Computed values

Na3GaSiO5 in Pna21 | DFT-HSE06 | calculated minimum direct band gap 5.10 eV | bandgap calculated with spin–orbit coupling (SOC) 5.10 eV
Mg<sub>2</sub>BeTe<sub>3</sub> in Cmc2<sub>1</sub>, no. 36, carriers: holes | HSE06 with spin-orbit coupling where it matters, averaged at 300 K, over all directions | avg. m<sub>h</sub>* at the HSE06 level 0.80 m_e
TaNb2N3 in P-62m | DFT-r2SCAN | crystal density 10.44 g/cc | cohesive energy (E<sub>coh</sub>) 7.20 eV/atom | N(E<sub>F</sub>) 0.041 per eV per atom
Mn<sub>3</sub>FeGe<sub>2</sub>(011) slab in Ibam, no. 72 | DFT-r2SCAN | workfunction 4.5 eV
LaB3C3 in Pm-3n, interstitial H | r2SCAN, against HSE06's band edges | ΔE<sub>form</sub>(H_i, q = +1) at the VBM 2.38 eV
YCoSi<sub>2</sub> in Cmcm, no. 63 | DFT-r2SCAN | crystal density 5.26 g/cc | decomposition energy ΔE<sub>d</sub> (compound minus competing phases) -6 meV per atom | cohesive energy (E<sub>coh</sub>) 5.29 eV/atom | N(E<sub>F</sub>) 0.44 per eV per atom
Ca<sub>16</sub>La<sub>7</sub>AlSb<sub>8</sub>O<sub>48</sub> in P1, no. 1 | r2SCANh | heat of formation -2.8 eV/atom
CsPt4Ga3 in P4/mmm | r2SCAN+rVV10 | crystal density 10.95 g/cc | decomposition energy ΔE<sub>d</sub> (compound minus competing phases) 88 meV per atom | cohesive energy (E<sub>coh</sub>) 4.77 eV/atom | N(E<sub>F</sub>) 0.21 per eV per atom